Calculated properties

compound  symmetry  functional  ΔH$_{f}$ [eV per atom]  experiment
Cu3AsSe4  Pmn21  r2SCAN  -0.19  Cu3AsSe4 (I-42m): formation enthalpy -157.2 kJ/mol (298 K, EMF)